Simulation summary

Crystal  System  Theory  Remark  Internuclear distance of the fluorine-molybdenum bond [Å]  Interatomic distance of the F-Zn bond (adsorbate to substrate) [Å]  Height above the topmost non-hydrogen atom of the adsorbate-free surface [Å]
hydroxylated wurtzite ZnO(10-10) with 3.0 on-top OH, 3.0 μ-OH and 3.0 H$_{2}$O per square nanometre  F atom (in F6Mo; bonded to Mo, and to Zn of the surface; one of 3 alike) of reacted MoF6 (turned into F6MoO (with O from the slab, on Zn)), adsorbed at an areal density of 0.75/nm²  r2SCAN+rVV10  other products may be lower  2.04  2.17  0.2